Relaxed structures from a DFT study of Sb on Ti's site at the top of the slip by 1/3[-12-10] on (10-10) in Ti (P63/mmc)

They can include metastable forms and reference structures, such as a clean host or a free molecule. Learned potentials proposed many of the starting structures, and made any amorphous part.

A guest at one site (SbTi143, net moment 1.4 μB), relaxed in r2SCAN with the slip held:
144
Lattice="5.8718 -9.2776 0 5.8718 9.2776 0 0.4404 0 23.0666" pbc="T T T"
Ti 5.873 -5.798 0.771
Ti 2.936 -1.164 0.765
Ti 5.872 -1.159 0.773
Ti 8.807 -1.156 0.774
Ti 2.936 3.483 0.765
Ti 5.872 3.478 0.773
Ti 8.807 3.476 0.774
Ti 5.873 8.117 0.771
Ti 4.403 -3.484 1.633
Ti 7.34 -3.473 1.633
Ti 1.471 1.16 1.635
Ti 4.4 1.16 1.631
Ti 7.339 1.16 1.646
Ti 10.279 1.16 1.641
Ti 4.403 5.803 1.633
Ti 7.34 5.792 1.633
Ti 4.403 -5.802 3.314
Ti 7.342 -5.794 3.295
Ti 1.47 -1.164 3.295
Ti 4.4 -1.161 3.292
Ti 7.342 -1.159 3.32
Ti 10.275 -1.156 3.314
Ti 4.4 3.48 3.292
Ti 7.342 3.479 3.32
Ti 5.88 -8.118 4.198
Ti 2.939 -3.487 4.19
Ti 5.866 -3.478 4.186
Ti 8.811 -3.471 4.19
Ti 2.935 1.16 4.196
Ti 5.866 1.16 4.194
Ti 8.811 1.16 4.206
Ti 5.866 5.798 4.186
Ti 5.893 -5.798 5.823
Ti 2.936 -1.188 5.811
Ti 5.846 -1.165 5.824
Ti 8.813 -1.149 5.846
Ti 2.936 3.507 5.811
Ti 5.846 3.484 5.824
Ti 8.813 3.468 5.846
Ti 5.893 8.118 5.823
Ti 7.326 -3.448 6.745
Ti 7.326 5.768 6.745
Ti 4.412 -3.491 6.771
Ti 1.482 1.16 6.761
Ti 4.404 1.16 6.754
Ti 7.318 1.16 6.763
Ti 10.295 1.16 6.774
Ti 4.412 5.81 6.771
Ti 7.321 -5.731 8.276
Ti 1.449 -1.227 8.276
Ti 4.409 -1.19 8.32
Ti 7.331 -1.137 8.329
Ti 4.409 3.509 8.32
Ti 7.331 3.456 8.329
Ti 4.426 -5.804 8.355
Ti 10.298 -1.154 8.355
Ti 2.915 -3.46 9.338
Ti 8.787 -3.498 9.338
Ti 5.828 -8.118 9.424
Ti 5.878 -3.453 9.42
Sb 2.917 1.16 9.378
Ti 8.82 1.16 9.373
Ti 5.878 5.772 9.42
Ti 5.95 1.16 9.479
Ti 4.847 -5.793 11.01
Ti 7.759 -5.775 10.958
Ti 1.887 -1.183 10.958
Ti 7.757 -1.16 10.984
Ti 10.719 -1.165 11.01
Ti 7.757 3.479 10.984
Ti 4.886 -1.153 11.057
Ti 4.886 3.473 11.057
Ti 3.386 -3.475 12.017
Ti 9.258 -3.483 12.017
Ti 6.255 -8.118 12.122
Ti 6.324 -3.487 12.072
Ti 6.336 1.16 12.119
Ti 9.24 1.16 12.055
Ti 6.324 5.806 12.072
Ti 3.375 1.16 12.16
Ti 6.318 -5.802 13.63
Ti 3.365 -1.163 13.606
Ti 6.317 -1.165 13.644
Ti 9.248 -1.165 13.605
Ti 3.365 3.482 13.606
Ti 6.317 3.484 13.644
Ti 9.248 3.484 13.605
Ti 6.318 8.121 13.63
Ti 4.846 -3.478 14.549
Ti 4.846 5.797 14.549
Ti 7.784 -3.479 14.555
Ti 1.925 1.16 14.581
Ti 4.823 1.16 14.581
Ti 7.785 1.16 14.573
Ti 10.704 1.16 14.58
Ti 7.784 5.798 14.555
Ti 4.842 -5.793 16.19
Ti 7.783 -5.794 16.197
Ti 1.911 -1.164 16.197
Ti 4.837 -1.163 16.195
Ti 7.786 -1.162 16.194
Ti 10.714 -1.166 16.19
Ti 4.837 3.482 16.195
Ti 7.786 3.482 16.194
Ti 6.308 -8.118 17.083
Ti 3.377 -3.478 17.08
Ti 6.313 -3.477 17.077
Ti 9.249 -3.48 17.08
Ti 3.375 1.16 17.102
Ti 6.312 1.16 17.081
Ti 9.25 1.16 17.094
Ti 6.313 5.796 17.077
Ti 6.311 -5.798 18.75
Ti 3.376 -1.163 18.757
Ti 6.312 -1.159 18.751
Ti 9.249 -1.162 18.755
Ti 3.376 3.483 18.757
Ti 6.312 3.478 18.751
Ti 9.249 3.481 18.755
Ti 6.311 8.118 18.75
Ti 4.846 -3.479 19.617
Ti 7.778 -3.478 19.617
Ti 1.907 1.16 19.623
Ti 4.844 1.16 19.623
Ti 7.781 1.16 19.621
Ti 10.715 1.16 19.623
Ti 4.846 5.799 19.617
Ti 7.778 5.798 19.617
Ti 4.845 -5.798 21.3
Ti 7.779 -5.797 21.298
Ti 1.907 -1.161 21.298
Ti 4.845 -1.16 21.3
Ti 7.78 -1.16 21.299
Ti 10.717 -1.16 21.3
Ti 4.845 3.479 21.3
Ti 7.78 3.479 21.299
Ti 6.312 -8.118 22.159
Ti 3.376 -3.482 22.153
Ti 6.312 -3.478 22.156
Ti 9.248 -3.476 22.153
Ti 3.375 1.16 22.157
Ti 6.314 1.16 22.159
Ti 9.248 1.16 22.16
Ti 6.312 5.798 22.156

A guest at one site (SbTi143, net moment 1 μB), relaxed in r2SCAN with the slip held:
144
Lattice="5.8718 -9.2776 0 5.8718 9.2776 0 0.4404 0 23.0666" pbc="T T T"
Ti 5.867 -5.799 0.778
Ti 2.936 -1.16 0.773
Ti 5.874 -1.159 0.77
Ti 8.807 -1.16 0.773
Ti 2.939 3.479 0.781
Ti 5.866 3.479 0.776
Ti 8.812 3.479 0.778
Ti 5.874 8.117 0.77
Ti 4.408 -3.475 1.645
Ti 7.338 -3.487 1.638
Ti 1.466 1.168 1.638
Ti 4.402 1.157 1.645
Ti 7.338 1.16 1.634
Ti 10.28 1.156 1.645
Ti 4.402 5.801 1.645
Ti 7.338 5.798 1.634
Ti 4.402 -5.799 3.314
Ti 7.334 -5.799 3.33
Ti 4.41 -1.16 3.325
Ti 7.341 -1.171 3.294
Ti 10.282 -1.16 3.325
Ti 1.469 -1.149 3.294
Ti 4.404 3.479 3.319
Ti 7.333 3.479 3.305
Ti 5.874 -8.114 4.218
Ti 2.919 -3.479 4.183
Ti 5.874 -3.483 4.218
Ti 8.805 -3.48 4.207
Ti 2.933 1.161 4.207
Ti 5.889 1.158 4.195
Ti 8.791 1.16 4.183
Ti 5.889 5.8 4.195
Ti 2.921 -1.158 5.812
Ti 5.904 -1.167 5.835
Ti 8.793 -1.161 5.812
Ti 2.952 3.479 5.847
Ti 8.789 3.479 5.828
Ti 5.904 8.125 5.835
Ti 5.839 -5.799 5.862
Ti 5.874 3.479 5.854
Ti 4.353 -3.449 6.72
Ti 4.419 1.135 6.711
Ti 10.224 1.129 6.72
Ti 4.419 5.823 6.711
Ti 7.367 -3.457 6.784
Ti 1.496 1.138 6.784
Ti 7.348 1.171 6.781
Ti 7.348 5.787 6.781
Ti 4.376 -5.799 8.269
Ti 4.421 -1.155 8.305
Ti 7.376 -1.177 8.338
Ti 10.292 -1.165 8.305
Ti 1.504 -1.142 8.338
Ti 4.364 3.479 8.293
Sb 7.298 -5.799 8.436
Ti 7.344 3.479 8.407
Ti 5.829 1.18 9.323
Ti 5.829 5.778 9.323
Ti 5.838 -8.17 9.36
Ti 2.973 -3.478 9.44
Ti 5.838 -3.427 9.36
Ti 8.846 -3.433 9.439
Ti 2.974 1.114 9.439
Ti 8.845 1.159 9.44
Ti 4.806 -5.799 10.936
Ti 10.673 -1.178 10.946
Ti 4.802 -1.142 10.946
Ti 7.77 -1.179 11.036
Ti 1.898 -1.141 11.036
Ti 4.867 3.479 10.983
Ti 7.829 3.479 11.1
Ti 7.852 -5.799 11.154
Ti 6.284 -8.116 12.041
Ti 6.284 -3.481 12.041
Ti 6.317 1.159 12.011
Ti 6.317 5.799 12.011
Ti 3.387 -3.462 12.085
Ti 9.26 -3.491 12.07
Ti 9.259 1.143 12.085
Ti 3.388 1.171 12.07
Ti 6.294 -5.799 13.635
Ti 6.298 -1.158 13.603
Ti 9.246 -1.17 13.633
Ti 3.375 -1.15 13.633
Ti 6.309 3.479 13.626
Ti 9.272 3.479 13.64
Ti 6.298 8.116 13.603
Ti 3.407 3.479 13.669
Ti 7.773 -3.489 14.54
Ti 1.901 1.169 14.54
Ti 7.778 1.159 14.542
Ti 7.778 5.799 14.542
Ti 4.844 -3.471 14.563
Ti 4.854 1.154 14.553
Ti 10.715 1.152 14.563
Ti 4.854 5.804 14.553
Ti 4.846 -5.799 16.201
Ti 7.776 -5.799 16.199
Ti 1.901 -1.158 16.176
Ti 4.846 -1.156 16.196
Ti 7.773 -1.162 16.176
Ti 10.718 -1.163 16.196
Ti 4.855 3.479 16.199
Ti 7.783 3.479 16.191
Ti 6.314 -8.119 17.08
Ti 3.373 -3.476 17.076
Ti 6.314 -3.478 17.08
Ti 9.245 -3.479 17.067
Ti 3.374 1.16 17.067
Ti 6.316 1.16 17.08
Ti 9.245 1.157 17.076
Ti 6.316 5.798 17.08
Ti 3.372 -1.158 18.747
Ti 6.315 -1.16 18.75
Ti 9.244 -1.162 18.747
Ti 6.315 8.118 18.75
Ti 6.31 -5.799 18.756
Ti 3.379 3.479 18.751
Ti 6.315 3.479 18.756
Ti 9.248 3.479 18.751
Ti 4.843 -3.476 19.616
Ti 7.781 -3.483 19.618
Ti 1.909 1.163 19.618
Ti 4.844 1.158 19.614
Ti 7.781 1.16 19.619
Ti 10.715 1.157 19.616
Ti 4.844 5.8 19.614
Ti 7.781 5.798 19.619
Ti 4.844 -5.799 21.298
Ti 7.781 -5.799 21.308
Ti 1.909 -1.159 21.297
Ti 4.844 -1.159 21.298
Ti 7.781 -1.16 21.297
Ti 10.716 -1.161 21.298
Ti 4.842 3.479 21.297
Ti 7.782 3.479 21.305
Ti 6.311 -8.117 22.158
Ti 3.379 -3.479 22.159
Ti 6.311 -3.48 22.158
Ti 9.249 -3.48 22.16
Ti 3.377 1.16 22.16
Ti 6.31 1.16 22.156
Ti 9.25 1.159 22.159
Ti 6.31 5.798 22.156

A guest at one site (SbTi143, net moment 0.9 μB), relaxed in r2SCAN with the slip held:
144
Lattice="5.8718 -9.2776 0 5.8718 9.2776 0 0.4404 0 23.0666" pbc="T T T"
Ti 5.873 -5.796 0.759
Ti 2.934 -1.161 0.757
Ti 5.873 -1.159 0.779
Ti 8.807 -1.16 0.775
Ti 2.934 3.48 0.757
Ti 5.873 3.478 0.779
Ti 8.807 3.479 0.775
Ti 5.873 8.115 0.759
Ti 4.402 -3.478 1.637
Ti 7.341 -3.467 1.635
Ti 1.467 1.16 1.622
Ti 4.404 1.16 1.641
Ti 7.343 1.16 1.648
Ti 10.274 1.16 1.639
Ti 4.402 5.797 1.637
Ti 7.341 5.787 1.635
Ti 4.415 -5.793 3.309
Ti 7.342 -5.769 3.273
Ti 1.47 -1.189 3.273
Ti 4.388 -1.166 3.312
Ti 10.287 -1.165 3.309
Ti 7.342 -1.145 3.329
Ti 4.388 3.486 3.312
Ti 7.342 3.464 3.329
Ti 5.884 -8.118 4.166
Ti 2.94 -3.485 4.207
Ti 5.866 -3.472 4.197
Ti 8.811 -3.473 4.207
Ti 2.926 1.16 4.171
Ti 5.848 1.16 4.207
Ti 8.834 1.16 4.221
Ti 5.866 5.792 4.197
Ti 5.865 -5.77 5.825
Ti 2.938 -1.191 5.843
Ti 5.857 -1.154 5.845
Ti 2.938 3.511 5.843
Ti 5.857 3.473 5.845
Ti 5.865 8.09 5.825
Ti 8.827 -1.156 5.857
Ti 8.827 3.476 5.857
Sb 1.468 1.16 6.736
Ti 4.414 -3.473 6.774
Ti 7.322 -3.487 6.758
Ti 4.411 1.16 6.841
Ti 7.331 1.16 6.755
Ti 10.291 1.16 6.847
Ti 4.414 5.792 6.774
Ti 7.322 5.806 6.758
Ti 7.318 -5.758 8.31
Ti 1.446 -1.201 8.31
Ti 7.339 -1.154 8.307
Ti 7.339 3.474 8.307
Ti 4.351 -5.748 8.405
Ti 4.479 -1.186 8.41
Ti 10.222 -1.21 8.405
Ti 4.479 3.506 8.41
Ti 8.769 -3.513 9.33
Ti 2.897 -3.445 9.33
Ti 2.926 1.16 9.325
Ti 8.794 1.16 9.345
Ti 5.863 -8.118 9.413
Ti 5.908 -3.489 9.464
Ti 5.908 1.16 9.458
Ti 5.908 5.808 9.464
Ti 7.77 -5.823 10.933
Ti 7.749 -1.176 10.946
Ti 1.898 -1.136 10.933
Ti 7.749 3.495 10.946
Ti 4.864 -5.803 11.074
Ti 4.866 -1.154 11.091
Ti 10.736 -1.156 11.074
Ti 4.866 3.474 11.091
Ti 3.363 -3.479 12.012
Ti 9.235 -3.479 12.012
Ti 3.373 1.16 12.023
Ti 9.219 1.16 12.022
Ti 6.322 -8.118 12.055
Ti 6.328 -3.487 12.1
Ti 6.33 1.16 12.101
Ti 6.328 5.807 12.1
Ti 6.327 -5.806 13.637
Ti 3.362 -1.163 13.613
Ti 6.328 -1.16 13.641
Ti 9.232 -1.161 13.607
Ti 3.362 3.482 13.613
Ti 6.328 3.48 13.641
Ti 9.232 3.481 13.607
Ti 6.327 8.125 13.637
Ti 4.841 -3.48 14.537
Ti 1.916 1.16 14.549
Ti 4.84 1.16 14.541
Ti 10.708 1.16 14.525
Ti 4.841 5.799 14.537
Ti 7.783 -3.481 14.558
Ti 7.785 1.16 14.566
Ti 7.783 5.8 14.558
Ti 4.838 -5.8 16.177
Ti 7.785 -5.801 16.193
Ti 1.913 -1.157 16.193
Ti 4.841 -1.16 16.182
Ti 7.784 -1.162 16.198
Ti 10.71 -1.158 16.177
Ti 4.841 3.48 16.182
Ti 7.784 3.481 16.198
Ti 6.307 -8.118 17.063
Ti 3.38 -3.479 17.077
Ti 6.309 -3.481 17.069
Ti 9.252 -3.48 17.077
Ti 3.38 1.16 17.078
Ti 6.311 1.16 17.071
Ti 9.251 1.16 17.079
Ti 6.309 5.801 17.069
Ti 6.31 -5.8 18.743
Ti 3.378 -1.16 18.748
Ti 6.311 -1.16 18.746
Ti 9.251 -1.16 18.749
Ti 3.378 3.479 18.748
Ti 6.311 3.48 18.746
Ti 9.251 3.48 18.749
Ti 6.31 8.12 18.743
Ti 4.845 -3.479 19.614
Ti 7.779 -3.477 19.611
Ti 1.908 1.16 19.608
Ti 4.846 1.16 19.616
Ti 7.78 1.16 19.614
Ti 10.715 1.16 19.615
Ti 4.845 5.798 19.614
Ti 7.779 5.796 19.611
Ti 4.845 -5.798 21.295
Ti 7.779 -5.797 21.29
Ti 1.907 -1.161 21.29
Ti 4.845 -1.16 21.296
Ti 7.78 -1.158 21.298
Ti 10.717 -1.16 21.295
Ti 4.845 3.479 21.296
Ti 7.78 3.477 21.298
Ti 3.376 1.16 22.149
Ti 6.312 -8.118 22.151
Ti 3.376 -3.482 22.152
Ti 6.312 -3.475 22.155
Ti 9.248 -3.476 22.152
Ti 6.311 1.16 22.163
Ti 9.25 1.16 22.161
Ti 6.312 5.794 22.155

A guest at one site (SbTi143), relaxed in r2SCAN with the slip held:
144
Lattice="5.8718 -9.2776 0 5.8718 9.2776 0 0.4404 0 23.0666" pbc="T T T"
Ti 5.866 -5.799 0.743
Ti 5.876 3.479 0.742
Ti 2.936 -1.156 0.764
Ti 5.872 -1.16 0.777
Ti 8.808 -1.164 0.764
Sb 2.936 3.479 0.786
Ti 8.808 3.479 0.772
Ti 5.872 8.118 0.777
Ti 4.414 -3.481 1.633
Ti 7.341 -3.443 1.65
Ti 1.469 1.123 1.65
Ti 4.402 1.123 1.649
Ti 7.33 1.162 1.633
Ti 10.285 1.162 1.633
Ti 4.402 5.835 1.649
Ti 7.33 5.796 1.633
Ti 4.416 -5.799 3.308
Ti 7.357 -5.799 3.34
Ti 1.469 -1.167 3.313
Ti 4.403 -1.167 3.313
Ti 7.341 -1.153 3.313
Ti 10.275 -1.152 3.313
Ti 4.386 3.479 3.34
Ti 7.328 3.479 3.307
Ti 5.885 -8.122 4.202
Ti 2.936 -3.488 4.196
Ti 5.885 -3.475 4.202
Ti 5.859 1.156 4.202
Ti 8.807 1.168 4.196
Ti 5.859 5.803 4.202
Ti 8.808 -3.453 4.266
Ti 2.936 1.133 4.266
Ti 5.876 -5.799 5.843
Ti 5.872 -1.16 5.843
Ti 5.867 3.479 5.841
Ti 8.807 3.479 5.833
Ti 5.872 8.118 5.843
Ti 2.936 -1.173 5.854
Ti 8.808 -1.147 5.854
Ti 2.936 3.479 5.869
Ti 4.404 -3.482 6.767
Ti 7.34 -3.476 6.794
Ti 1.468 1.157 6.794
Ti 4.405 1.155 6.794
Ti 7.338 1.161 6.767
Ti 10.276 1.162 6.767
Ti 4.405 5.803 6.794
Ti 7.338 5.797 6.767
Ti 4.403 -5.799 8.338
Ti 1.466 -1.165 8.346
Ti 4.405 -1.167 8.347
Ti 7.338 -1.154 8.346
Ti 10.277 -1.153 8.347
Ti 4.408 3.479 8.349
Ti 7.339 3.479 8.333
Ti 7.336 -5.799 8.354
Ti 5.869 -8.118 9.386
Ti 2.934 -3.482 9.378
Ti 5.869 -3.479 9.386
Ti 8.809 -3.477 9.391
Ti 2.937 1.157 9.391
Ti 5.875 1.16 9.39
Ti 8.806 1.163 9.378
Ti 5.875 5.799 9.39
Ti 4.845 -5.799 11.009
Ti 7.784 -5.799 11.019
Ti 1.908 -1.163 11.011
Ti 4.844 -1.162 11.012
Ti 7.78 -1.157 11.011
Ti 10.716 -1.158 11.012
Ti 4.843 3.479 11.014
Ti 7.776 3.479 11.002
Ti 6.314 -8.118 12.05
Ti 3.376 -3.481 12.046
Ti 6.314 -3.479 12.05
Ti 9.248 1.161 12.046
Ti 9.249 -3.479 12.053
Ti 3.377 1.159 12.053
Ti 6.311 1.16 12.053
Ti 6.311 5.798 12.053
Ti 6.313 -5.799 13.621
Ti 3.376 -1.161 13.618
Ti 6.312 -1.16 13.619
Ti 9.248 -1.159 13.618
Ti 3.377 3.479 13.624
Ti 6.312 3.479 13.619
Ti 9.247 3.479 13.618
Ti 6.312 8.119 13.619
Ti 4.845 -3.479 14.545
Ti 7.78 -3.479 14.55
Ti 1.909 1.16 14.55
Ti 7.779 1.159 14.546
Ti 10.717 1.16 14.545
Ti 7.779 5.799 14.546
Ti 4.844 1.159 14.551
Ti 4.844 5.799 14.551
Ti 4.845 -5.799 16.186
Ti 7.78 -5.799 16.189
Ti 1.909 -1.16 16.185
Ti 4.843 -1.161 16.185
Ti 7.781 -1.159 16.185
Ti 10.715 -1.159 16.185
Ti 4.845 3.479 16.19
Ti 7.778 3.479 16.187
Ti 6.316 -8.12 17.073
Ti 3.376 -3.477 17.068
Ti 6.316 -3.477 17.073
Ti 9.248 -3.484 17.074
Ti 3.376 1.165 17.074
Ti 6.309 1.157 17.074
Ti 9.248 1.158 17.068
Ti 6.309 5.801 17.074
Ti 6.312 -5.799 18.742
Ti 9.248 -1.17 18.74
Ti 3.376 -1.15 18.74
Ti 6.312 3.479 18.742
Ti 9.248 3.479 18.737
Ti 6.312 -1.16 18.753
Ti 3.376 3.479 18.76
Ti 6.312 8.118 18.753
Ti 4.836 -3.476 19.603
Ti 7.779 -3.481 19.626
Ti 1.907 1.162 19.626
Ti 4.846 1.162 19.626
Ti 7.789 1.157 19.602
Ti 10.707 1.157 19.603
Ti 4.846 5.797 19.626
Ti 7.789 5.801 19.602
Ti 4.837 -5.799 21.282
Ti 7.754 -5.799 21.307
Ti 7.792 -1.171 21.289
Ti 10.704 -1.171 21.289
Ti 1.921 -1.149 21.289
Ti 4.832 -1.149 21.289
Ti 4.87 3.479 21.307
Ti 7.788 3.479 21.282
Ti 6.266 -8.145 22.131
Ti 3.376 -3.482 22.14
Ti 6.266 -3.452 22.131
Ti 6.358 1.133 22.13
Ti 9.248 1.163 22.14
Ti 6.358 5.825 22.13
Ti 9.248 -3.45 22.165
Ti 3.376 1.131 22.165

A guest at one site (SbTi143, net moment 0.1 μB), relaxed in r2SCAN with the slip held:
144
Lattice="5.8718 -9.2776 0 5.8718 9.2776 0 0.4404 0 23.0666" pbc="T T T"
Ti 5.891 -5.799 0.798
Ti 2.936 -1.167 0.771
Ti 5.872 -1.152 0.771
Ti 8.808 -1.152 0.771
Ti 2.916 3.479 0.797
Ti 5.86 3.479 0.764
Ti 8.82 3.479 0.764
Ti 5.872 8.11 0.771
Ti 4.418 -3.476 1.64
Ti 4.39 1.156 1.64
Ti 7.34 1.17 1.637
Ti 10.289 1.156 1.64
Ti 4.39 5.802 1.64
Ti 7.34 5.789 1.637
Ti 7.34 -3.449 1.699
Ti 1.468 1.13 1.699
Ti 4.405 -5.799 3.316
Ti 7.34 -5.799 3.337
Ti 1.468 -1.171 3.328
Ti 4.404 -1.16 3.316
Ti 10.276 -1.16 3.316
Ti 7.34 -1.148 3.328
Ti 4.403 3.479 3.315
Ti 7.34 3.479 3.309
Ti 5.872 -8.12 4.224
Ti 2.937 -3.481 4.201
Ti 5.872 -3.477 4.224
Ti 8.808 -3.477 4.224
Ti 2.936 1.157 4.224
Ti 5.871 1.161 4.201
Ti 8.808 1.161 4.201
Ti 5.871 5.797 4.201
Ti 2.938 -1.165 5.848
Ti 5.87 -1.155 5.848
Ti 8.81 -1.154 5.848
Ti 5.87 3.479 5.838
Ti 8.809 3.479 5.84
Ti 5.87 8.113 5.848
Ti 5.87 -5.799 5.854
Ti 2.937 3.479 5.853
Ti 4.403 -3.48 6.779
Ti 7.34 -3.477 6.782
Ti 1.468 1.157 6.782
Ti 4.404 1.159 6.779
Ti 7.339 1.162 6.771
Ti 10.275 1.16 6.779
Ti 4.404 5.799 6.779
Ti 7.339 5.796 6.771
Ti 4.4 -5.799 8.347
Ti 7.341 -5.799 8.35
Ti 1.468 -1.162 8.346
Ti 4.404 -1.16 8.346
Ti 7.34 -1.157 8.346
Ti 10.276 -1.159 8.346
Ti 4.407 3.479 8.343
Ti 7.338 3.479 8.341
Ti 5.872 -8.117 9.387
Ti 2.934 -3.479 9.383
Ti 5.872 -3.48 9.387
Ti 8.809 -3.48 9.388
Ti 2.937 1.16 9.388
Ti 5.872 1.159 9.385
Ti 8.806 1.159 9.383
Ti 5.872 5.799 9.385
Ti 4.847 -5.799 11.014
Ti 7.781 -5.799 11.015
Ti 1.908 -1.161 11.01
Ti 4.844 -1.159 11.01
Ti 7.78 -1.158 11.01
Ti 10.716 -1.16 11.01
Ti 4.842 3.479 11.008
Ti 7.78 3.479 11.008
Ti 3.377 -3.479 12.047
Ti 6.311 1.16 12.048
Ti 9.249 1.16 12.047
Ti 6.311 5.799 12.048
Ti 6.313 -8.118 12.052
Ti 6.313 -3.479 12.052
Ti 9.248 -3.479 12.053
Ti 3.376 1.16 12.053
Ti 6.313 -5.799 13.622
Ti 3.376 -1.161 13.618
Ti 6.312 -1.159 13.618
Ti 9.248 -1.159 13.618
Ti 3.377 3.479 13.622
Ti 6.31 3.479 13.618
Ti 9.249 3.479 13.618
Ti 6.312 8.118 13.618
Ti 4.847 -3.478 14.547
Ti 7.781 -3.484 14.548
Ti 1.909 1.164 14.548
Ti 4.841 1.157 14.547
Ti 7.78 1.157 14.541
Ti 10.719 1.158 14.547
Ti 4.841 5.801 14.547
Ti 7.78 5.801 14.541
Ti 4.844 -5.799 16.181
Ti 7.78 -5.799 16.198
Ti 1.909 -1.15 16.179
Ti 4.844 -1.16 16.191
Ti 7.78 -1.169 16.179
Ti 10.716 -1.16 16.191
Ti 4.844 3.479 16.18
Ti 7.78 3.479 16.175
Ti 6.31 -8.117 17.083
Ti 3.368 -3.476 17.061
Ti 6.31 -3.481 17.083
Ti 9.249 -3.48 17.083
Ti 3.377 1.161 17.083
Ti 6.321 1.157 17.061
Ti 9.24 1.157 17.061
Ti 6.321 5.801 17.061
Ti 6.324 -1.171 18.737
Ti 9.236 -1.17 18.737
Ti 3.365 -1.149 18.737
Ti 6.319 3.479 18.73
Ti 9.24 3.479 18.729
Ti 6.324 8.129 18.737
Ti 6.286 -5.799 18.754
Ti 3.403 3.479 18.754
Ti 4.798 -3.452 19.588
Ti 7.781 -3.449 19.62
Ti 1.909 1.13 19.62
Ti 4.89 1.132 19.587
Ti 10.67 1.133 19.588
Ti 7.78 1.163 19.597
Ti 4.89 5.827 19.587
Ti 7.78 5.796 19.597
Ti 4.837 -5.799 21.264
Sb 7.78 -5.799 21.303
Ti 1.908 -1.154 21.289
Ti 4.845 -1.16 21.301
Ti 7.78 -1.165 21.289
Ti 10.716 -1.16 21.301
Ti 4.851 3.479 21.263
Ti 7.78 3.479 21.294
Ti 3.385 -3.481 22.149
Ti 6.304 1.162 22.148
Ti 9.257 1.162 22.149
Ti 6.304 5.796 22.148
Ti 6.313 -8.153 22.166
Ti 6.313 -3.444 22.166
Ti 9.247 -3.444 22.165
Ti 3.375 1.124 22.165
